Computed values

## GaAs (space group F-43m, cubic), bismuth on the arsenic sublattice at the As-core 30° Shockley partial dislocation, Burgers vector 1/6⟨112⟩, line along ⟨110⟩, glide plane (111), core structure: glide set, with its core atoms paired along the line, one defect per 16.0 Å of line
DFT-r2SCAN results
d_min(Bi–X) in bulk, X = any neighboring atom, charge state 0: 2.64 Å
Löwdin charge of Bi in the bulk, charge state 0: 0.20 e
ΔV_rel (bulk, q = 0): 15.7 Å^3